First-principles data

| formula | symmetry | case | functional | result |
|---|---|---|---|---|
| garnet-type Ga₃Na₃Te₂O₁₂ | - | interstitial sodium | r²SCAN | binding energy of a single interstitial Na atom -0.17 eV; voltage on addition of one Na atom -0.17 V; partial atomic volume of a single added Na atom 19.5 Å3; change in total cell magnetisation on addition of one sodium atom 0.00 μB; initial Na insertion voltage -0.17 V |
| NaGaSiO4 | P63 | interstitial Na | r²SCAN | binding energy of a single interstitial Na atom -1.07 eV; partial atomic volume of a single added Na atom 20.3 Å3; voltage on addition of one Na atom -1.07 V; change in total cell magnetisation on addition of one sodium atom 0.00 μB; initial Na insertion voltage -1.07 V |